Computed values

Si(001)-2×1 with adsorbed H on all spectator sites, band of the scissor of SiH2 bonded to C and Ge (one mode per cell) at the reacting site after the step SiH3CH3(g) → SiH2CH3* + H* (at the two atoms of one dimer (bare Ge and bare Ge)), 2.4 nm² surface cell | r2SCAN+rVV10 (remark: not checked against measurements; this method's intensities are noisy on Si and Ge, and weak ones by twofold or more; the product may have lower forms) | infrared intensity (per cell, field normal to the surface): 3.9 km/mol
α-cristobalite SiO<sub>2</sub>(101) with a single-silanol density of 4.9 nm⁻², band of the C-H stretch of CH bonded to two C and Hf (5 modes per cell) at the reacting site after the step O-Hf(C5H5)(NMe2)2* → O-HfH(C5H5)(NMe2)* + MeN=CH2 (earlier: HfCp(NMe2)3 binds at O-H and loses NMe2 as HNMe2), 1.6 nm² surface cell | r2SCAN+rVV10 (remark: not checked against measurements; the product may have lower forms) | infrared intensity (per cell, field normal to the surface): 2.2 km/mol